First-principles data

According to PET-OMat-S (machine-learned potential), PtNi2Si3 (P4/mmm) has an elastic stiffness c11 of 188.3 GPa, an elastic stiffness c12 of 150.2 GPa, an elastic stiffness c13 of 165.7 GPa, an elastic stiffness c33 of 182.1 GPa and an elastic stiffness c44 of -59.25 GPa. According to HSE12, β-Ga2Se3 (Cc) has a theoretical energy band gap of 2.27 eV. In the lab, it shows a band gap of 1.98 eV (β, 300 K, electrical).